glassy InGaZnO₄, In atom (bonded to 6 O; 2.60 Å from the defect) at an O vacancy holding two H (charge +2; as one H on metal and a hydroxyl; the missing O was bonded to 2 Ga and 1 Zn; nearest metals Ga at 1.8 Å, Ga at 1.9 Å, Zn at 2.5 Å, Zn at 3.9 Å and Ga at 3.9 Å); r²SCAN (remark: such values missed their lab check, which had only other elements; a learned potential made the glass); quadrupole coupling C_Q of ¹¹⁵In: -178 MHz; field-gradient asymmetry η: 0.48